First-principles data

According to HSE06 ΔSCF on r2SCAN+rVV10 geometries, a Si atom (bonded to 3 Cl and Si) of intact adsorbed Si2Cl6 on clean amorphous InGaZnO4 (θ = 0.86 nm⁻²) (remark: its lab check passed, but had no case like this; one small patch, and a learned potential made the glass; at best metastable, as a reacted form is lower) has a Si 2p3/2 core-electron binding energy (CEBE) from the adsorbate-free substrate's vacuum level on a scale anchored to one measured line of 108.47 eV.

According to scalar-relativistic ωB97M-V, an isolated He⁰–B⁰ atom pair (energies in the center-of-mass system, classical scattering by the repulsive branch of the lowest state identified) (remark: not checked against measurements) has a cross section for momentum transfer at an energy of 100 eV of 0.571 Å², a cross section for momentum transfer at an energy of 300 eV of 0.222 Å² and a cross section for momentum transfer at an energy of 1000 eV of 0.0548 Å².

At the r2SCAN+rVV10 level, PH3 adsorbed on CH3-terminated Si(111), with one CH3 on each top Si atom (molecular adsorption, coverage 0.87 nm⁻²) shows an adsorbate net charge from Bader analysis of 0.00 e and an adsorption-induced vacuum level shift of -0.06 eV.

According to r2SCAN+rVV10, the removal of one surface atom as WO3(g) on initially unpassivated tungsten (110) surface with oxygen adsorbed to an areal density of 3.5 atoms/nm² (periodic surface cell, 0.85 nm² in area) (remark: not checked against measurements; an upper bound) has a lowest removal energy found among the sites, with any ligands supplied by the surface of 12.00 eV.

At the harmonic transition-state theory on rev-vdW-DF2 level, AlH* -> Al* + H* on Al/Co-terminated CoAl (110) (remark: this method missed its lab check on barriers) shows a log10 kf(200 °C) in s⁻¹ of 11.8, a log10 kf(300 °C) in s⁻¹ of 12.1, a log10 kf(400 °C) in s⁻¹ of 12.3 and a log10 of the reverse rate coefficient in s⁻¹ per surface site at 300 °C, for unit coverages of the reacting species of 10.0.

At the hybrid DFT (HSE06) level, As(Al) in AlN (ground-state structure at each charge state q) (remark: not checked against measurements) shows a lowest eigenvalue of the elastic dipole tensor in charge state +2, with the Fermi level at the VBM (positive for lattice expansion) of -6.1 eV, an intermediate principal double-force moment of the defect (elastic dipole, positive = expansive), charge +2, Fermi level at the top of the valence band of -6.1 eV and a most positive principal value of the elastic dipole tensor for charge state +2, Fermi level pinned at the VBM (positive for an expansive defect) of 12.8 eV.

At the r2SCAN+rVV10//rev-vdW-DF2 level, cyclo[C(CHCH2)CHCHCHCH](ads) on Ir(111) (remark: the same calculation in rev-vdW-DF2 missed its lab check) shows an E_f (vs. CH4(g), H2(g)) of 5.54 eV.

According to r2SCAN with a full core hole, an O atom (neighbours Ga at 2.03 Å (which has 5 O), In at 2.03 Å (4 O), In at 2.14 Å (5 O), In at 2.39 Å (7 O); 2.75 Å from the defect) at an O vacancy (charge +2; the missing O was bonded to 3 In and 1 Zn; nearest metals In at 2.4 Å, Zn at 2.5 Å, In at 2.6 Å, In at 2.6 Å and In at 3.4 Å) in amorphous oxide with a metal composition of In:Ga:Zn = 2:1:1 (convolved with a 1 eV broadening function, energies calibrated on the observed peak of ZnO) (remark: such values missed their lab check; a learned potential made the glass) has a photon energy at which the O K-edge absorption cross section first reaches 0.25 Mb of 531.26 eV, an intensity-weighted mean energy of the O K-edge absorption (528–548 eV) of 538.80 eV, an E_peak (O K-edge XAS, peak 1 of 3) of 532.5 eV, a hν at the 2nd of 3 O K-edge absorption maxima of 535.2 eV and an O K-edge photoabsorption peak location (no. 3 of 3) of 540.4 eV.

At the DD-r2SCAN level, Ir(Ge) in Ge (net spin moment: 1 μB for charge 0, 0 μB for charge -1) (remark: the spin is unsure; such values missed their lab check) shows a relaxation energy in charge state 0, from the equilibrium geometry of charge state -1 of 0.16 eV, a S (q = 0, from the q = -1 geometry) of 19, an accepting-mode phonon energy ħΩ for charge state 0, along the 0/-1 configuration coordinate of 9 meV, a relaxation energy in charge state -1, from the equilibrium geometry of charge state 0 of 0.14 eV, a S (q = -1, from the q = 0 geometry) of 13 and an accepting-mode phonon energy ħΩ for charge state -1, along the 0/-1 configuration coordinate of 11 meV.

At the harmonic transition-state theory on RPBE//rev-vdW-DF2 level, the reaction (Cp)* → CHCHCHCHCH* on Co/Si-terminated CoSi(100) (remark: the barrier may be too low, as DFT didn't follow the whole path) shows a log10 kf(200 °C) in s⁻¹ of 1.4, a log10 kf(300 °C) in s⁻¹ of 3.4, a log10 kf(400 °C) in s⁻¹ of 4.8 and a log₁₀ of the backward rate constant kb (s⁻¹) at 300 °C of 6.7.

At the r2SCAN-D4//ωB97X-D3(BJ) level, the gas-phase electron-impact dissociative ionization e + SO2(OH) → SO(OH)⁺ + O + 2e (remark: not checked against measurements) shows a minimum energy thermochemically required for the reaction at 0 K of 12.92 eV.

At the PBE0-D3(BJ)//ωB97X-D3(BJ) level, the gas-phase electron-impact dissociative ionization e + CClBrI → CClBr⁺ + I + 2e (remark: not checked against measurements) shows a minimum energy thermochemically required for the reaction at 0 K of 10.69 eV.

At the r2SCAN+rVV10 level, ZrO2:Sn (Pca2₁, Sn on 18.8% of cation sites) (0 GPa, Zr26Sn6O64 quasirandom supercell, single configuration) shows a Z*(Sn), mean of 4.54 e, a Z*(Zr), mean of 5.33 e and a Z*(O), mean of -2.59 e.

At the DFT (r2SCAN) level, a Ga atom (bonded to 4 O; to 5 O without the defect; 2.18 Å from the defect) at an O vacancy holding one H (charge +1; as H on metal; the missing O was bonded to 3 Ga; nearest metals Ga at 1.8 Å, Ga at 1.8 Å, Ga at 2.2 Å, Ga at 3.5 Å and Ga at 3.9 Å) in amorphous In-Ga mixed oxide with a molar In-to-Ga ratio of 1:5 (remark: not checked against measurements; a learned potential made the glass; without the cell's charged background, about 0.2 eV higher per unit of positive charge; with the core hole its sign may differ) shows an initial-state Ga 1s core-level binding energy shift relative to the Ga average in the defect-free film of 0.36 eV and an initial-state Ga 1s core-level binding energy shift relative to the same atom in the defect-free structure of 0.55 eV.

At the RPBE ΔSCF on r2SCAN+rVV10 geometries level, an O atom (in CO; bonded to C; one of 2 alike) of the adsorbed product of the step W(CO)5* → W(CO)4* + CO* (earlier: W(CO)6 dissociates at its bond to CO) on uncovered (0001) face of ruthenium (θ = 0.99 nm⁻²) (remark: its lab check passed, but had no case like this; the product may have lower forms) shows an EB(O 1s) (EF = 0, calibrated to one experimental line) of 531.66 eV.

At the PBEsol ΔSCF on r2SCAN+rVV10 geometries level, a surface Ga atom (bonded to 3 As, and to C of the adsorbate; 0.1 Å below the adsorbate-free surface's top heavy atom) beside reacted GaMe3 (split into C2H6Ga (on As) and CH3 (on Ga)) on pristine GaAs (110) facet (θ = 0.74 nm⁻²) (remark: its lab check passed, but had no case like this; other products may be lower) shows a Ga 2p3/2 CLS relative to the substrate component of -0.36 eV.

At the hybrid DFT (HSE06) level, Ti(Hf) in tetragonal HfO2 (remark: this charge state isn't settled) shows a Ti–O nearest-neighbour bond length for charge +2 of 1.84 angstrom, an off-centre displacement of the Ti atom at charge +2 of 0.39 angstrom, a Ti–O nearest-neighbour bond length for charge 0 of 1.87 angstrom, an off-centre displacement of the Ti atom at charge 0 of 0.00 angstrom, a Ti–O nearest-neighbour bond length for charge -1 of 2.01 angstrom and an off-centre displacement of the Ti atom at charge -1 of 0.01 angstrom.

According to r2SCAN+rVV10, a single Mo atom adsorbed on the Cu(100) surface at 1/4 ML S coverage (remark: functionals disagree on its spin; the added element's arrangement is assumed) has a nearest-neighbour distance to S at the saddle point for the most facile hop of 2.29 angstrom, a height above the topmost atom of the clean surface at the saddle point of the lowest-barrier hop of 0.68 angstrom, a Bader charge at the saddle point of the lowest-barrier hop of 0.95 e and a size of the adatom's Hirshfeld spin moment at the activated state of the easiest hop of 2.71 μ_B.

According to rev-vdW-DF2, the SiBr4 crystal (molecular crystal, space group Pa-3, 8 formula units per primitive cell) has an average silicon–bromine bond length of 2.216 angstrom and a nearest Br–Br distance between neighbouring molecules of 3.86 angstrom.

At the PW6B95-D3(BJ)//ωB97X-D3(BJ) level, the reactant complex of the gas-phase reaction Hf(N(CH3)2)4 + SiH(NH2)3 → HfH(N(CH3)2)3 + Si(NH2)3(N(CH3)2) (singlet; second reactant: a molecular model of a hydride on nitride; surface modeled: silicon nitride) (remark: not checked against measurements) shows a H − H(separated reactants) at 298 K of -96.7 kJ mol⁻¹.

According to transition-state theory on r2SCAN+rVV10 (no better than guessing on published processes), the initial uptake of MoO2Cl2 with no inhibitor on Si(110), with one H on each top Si atom versus amorphous HfO2 with 6.7 OH per nm² (precursor pressure of 10 Pa) (remark: this method missed its lab check on sticking probabilities; first steps on ideal surfaces, not a film's selectivity; one patch of a glass that a learned potential made; this approach missed its lab check on selectivity; uptake on H-terminated Si(110) is rough) has a log10 of the uptake rate on H-terminated Si(110) over that on HfO2 (250 °C) of -10.6, a log10 of the uptake rate on H-terminated Si(110) over that on HfO2 (400 °C) of -9.2 and a log10 of the uptake rate on H-terminated Si(110) over that on HfO2 (550 °C) of -8.2.

According to CCSD(T)//ωB97X-D3(BJ), homolytic cleavage of the Ni–Cl bond in gaseous NiCl (remark: not checked against measurements) has a bond dissociation energy (BDE) at 0 K of 3.79 eV.

At the rev-vdW-DF2//r2SCAN+rVV10 level, the reaction [C2H3O2]* + Hf(NMe2)4 → NMe2* + [C2H3O2]Hf(NMe2)3* (Hf(NMe2)4 = tetrakis(dimethylamido)hafnium) at a full inhibitor layer of acetic acid (bound by AcOH + OH* → C2H3O2* + H2O; 4.5 per nm²), less one molecule per cell, on hydroxylated monoclinic ZrO2(-111) with 4.5 bridging OH nm⁻² (1.33 nm² of surface per supercell) (remark: not checked against measurements; an unconfirmed saddle) shows an energy of the transition state with respect to the separated reactants of 0.47 eV and a ΔE‡ (from the adsorbed state) of 1.25 eV.

At the B3LYP-D4/C-PCM level, the oxidative attack of H2O2 together with HCl on the Si–Si bond of the silicon model cluster SiH(SiH3)2-SiH3 in water (+3 explicit H2O, [preassociated etchant] = 1 M, one-step oxidation) (remark: this method missed its lab check) shows a Gibbs free energy rise ΔG (25 °C, between the two barrier-defining points of ωB97M-V) of 124.3 kJ mol⁻¹.

At the DFT (r2SCAN) level, the 84 O atoms in amorphous oxide with a metal composition of In:Ga:Zn = 1:1:4 (quenched sample no. 1, free of defects) (remark: not checked against measurements; a learned potential made the glass) shows an average initial-state O 1s binding energy shift of the 4 atoms bonded to 2 Ga and 1 Zn, relative to the average over all O atoms of 0.09 eV, an average initial-state O 1s binding energy shift of the 6 atoms bonded to 1 Ga and 2 Zn, relative to the average over all O atoms of -0.17 eV, an average initial-state O 1s binding energy shift of the 17 atoms bonded to 1 Ga and 3 Zn, relative to the average over all O atoms of 0.19 eV, an average initial-state O 1s binding energy shift of the 3 atoms bonded to 2 In and 1 Zn, relative to the average over all O atoms of -0.18 eV, an average initial-state O 1s binding energy shift of the 5 atoms bonded to 2 In and 2 Zn, relative to the average over all O atoms of 0.05 eV and a mean deviation of the initial-state 1s binding energy from the all-oxygen average for the 8 oxygen atoms bonded to 1 In, 1 Ga and 1 Zn of -0.16 eV.

At the r2SCAN-D4//rev-vdW-DF2 level, solid Hf(C5Me5)(BH4)2Cl (molecular solid in P21/c, primitive cell of 4 formula units, assumed to pack like the corresponding zirconium compound) (remark: the same calculation in rev-vdW-DF2 missed its lab check on differences between like compounds) shows a static sublimation energy without vibrational contributions of 91.0 kJ mol⁻¹, a ΔH_sub(298 K) estimated as ΔE_static − 2RT of 86.0 kJ mol⁻¹ and a DFT-D4 dispersion term in the electronic sublimation energy of 56.3 kJ mol⁻¹.

At the DD-RSH-CAM level, S(O) in ordered Hf0.5Zr0.5O2 in Cmmm (occupying the 4j lattice site, whose first shell has 2 hafnium and 1 zirconium atoms at 2.10 Å on average) (remark: a further charge may be stable) shows a most positive stable charge state of 6 e and a lowest stable net charge of 0.00 e.

According to DFT (r2SCAN), Cu substituting for Si at the (112)[1-10] symmetric tilt grain boundary in C11b MoSi2 (one solute atom per 0.82 nm²) (remark: not checked against measurements) has a change in ideal work of separation per segregant atom, Rice-Wang thermodynamic model, segregant at its most favourable site on either fracture surface (negative if embrittling) of 0.13 eV, a solute-induced change in work of separation, with the solute at its most stable site on either fracture surface of 0.03 J m⁻² and a fracture-surface segregation energy, lowest over the sites of both surfaces, relative to substitutional solute in bulk MoSi2 (negative = attractive) of -0.55 eV.

According to DFT (r2SCAN), Ag migration by the interstitial mechanism in beta-Si3N4 in P63/m (path: the lowest for long-range travel along one line, charge 0) (remark: the supercell may bias an open shell's anisotropy; not checked against measurements) has a lowest eigenvalue of the saddle-point elastic dipole tensor relative to the orientation-averaged ground state (positive for lattice expansion) of -0.8 eV, a middle eigenvalue of ΔP = P_saddle − ⟨P_ground state⟩, with ⟨ ⟩ the average over orientations (positive for lattice expansion) of 0.4 eV and a maximum eigenvalue of the elastic dipole difference P_saddle − ⟨Pgs⟩, with ⟨ ⟩ the average over orientations (positive = expansive) of 0.4 eV.

According to DFT-LDA, ZnO (wurtzite), Ca content 4.17% of cation sites (σ = 0, monodomain, single SQS configuration, Zn46Ca2O48) (remark: not checked against measurements) has a piezoelectric tensor component e33 of 1.36 C/m2, a piezoelectric tensor component e31 of -0.68 C/m2, a piezoelectric tensor component e15 of -0.52 C/m2 and a clamped-film piezoelectric coefficient e31,f of -1.43 C/m2.

According to rev-vdW-DF2 on r2SCAN+rVV10 geometries, the reaction Al-O + HF → Al-F + H-O of one molecule with one Al-O bond in amorphous HfAl2O5 (lowest found in a search over such bonds) (remark: the same calculation in r2SCAN+rVV10 missed its lab check on reaction energies; a learned potential made the glass; the search is unsure in glasses with a metal; includes a lasting rearrangement of the glass) has an overall reaction energy from the free gas molecule and guest-free glass to the product (negative if downhill) of -1.34 eV.

According to DFT-LDA, w-ZnO with 4.17% La and 2.08% compensating vacancies on the cation sublattice (σ = 0, monodomain, single SQS configuration, Zn45La2O48) (remark: the same calculation in r2SCAN+rVV10 missed its lab check) has a d33 of 13.3 pm/V, a d31 of -6.1 pm/V, a d15 of -12.1 pm/V and an effective piezoelectric coefficient d33,f of a clamped film along c of 7.27 pm/V.